Calculations on TaNb5N10 (space group Cm) with r2SCAN (remark: doubtful: it includes the strain energy of another functional's geometry) yield an energy relative to the composition-weighted average of Ta$_3$N$_5$ and Nb$_3$N$_5$ in their Cmcm forms of 1.100 meV/atom.